First-principles data

| formula | space group | theory | result |
|---|---|---|---|
| monoclinic Mn2Na3NpS6 | C2/m | HSE06 hybrid DFT | computed band gap in one spin channel 3.58 eV |
| cubic N12P6SZn4 | I-43m | HSE06 hybrid DFT | computed smallest direct gap 5.98 eV; computed energy gap including spin-orbit interaction 5.83 eV |
| monoclinic CeCuSe2 | P21/c | r2SCAN meta-GGA | EFG tensor eigenvalue V_zz for Cu 1.64 ×10²¹ V/m²; Cu-site field-gradient asymmetry parameter 0.10; absolute value of the nuclear quadrupole coupling constant of copper 8.74 MHz; maximum copper nuclear quadrupole resonance (NQR) frequency 4.38 MHz |
| monoclinic FeMo2NaO8 | C2/c | r2SCAN+U | K_0 39 GPa |
| orthorhombic Ba2CuNpS5 | Cmc21 | r2SCAN+rVV10 | number of electrons in occupied 5p states per Ba atom 6.0; occupied Ba 5p band center relative to the valence band maximum -12.23 eV; number of electrons in occupied 3d states per Cu atom 9.6; occupied Cu 3d band center relative to the valence band maximum -2.06 eV; number of electrons in occupied 6d states per Np atom 2.5; number of electrons in occupied 5f states per Np atom 3.9 |
| NaPbB5O9 | P21/c | r2SCAN meta-GGA | number of electrons in occupied 6s states per Pb atom 1.9; occupied Pb 6s band center relative to the valence band maximum -4.70 eV; number of electrons in occupied 6p states per Pb atom 0.9; occupied Pb 6p band center relative to the valence band maximum -2.63 eV; number of electrons in occupied 2p states per B atom 1.1; occupied B 2p band center relative to the valence band maximum -5.20 eV |
| orthorhombic Pt5Sn2Y | Immm | r2SCAN meta-GGA | stiffness coefficient c11 196 GPa; stiffness coefficient c12 99.1 GPa; stiffness coefficient c13 143 GPa; stiffness coefficient c22 299 GPa; stiffness coefficient c23 115 GPa; stiffness coefficient c33 253 GPa |
| CaIr2In9 | P6/mmm | r2SCAN meta-GGA | E_f -0.29 eV per atom |